First-principles data

Task: estimate the GGA-PBEsol result for C2 Mo1 Nb2 Ti1 [#8].
Answer: length of lattice vector a 11.05 angstrom, cell length b 3.064 angstrom, c-axis length 5.275 angstrom, calculated density 7.476 g/cm³, mean distance to the closest neighbouring atom 2.134 angstrom and conventional unit-cell parameter β 118.4 °